DFT results

DFT (PBEsol) predicts that AlCo5NbTi [Pmm2] has a volume of 11.8 Å³ per atom.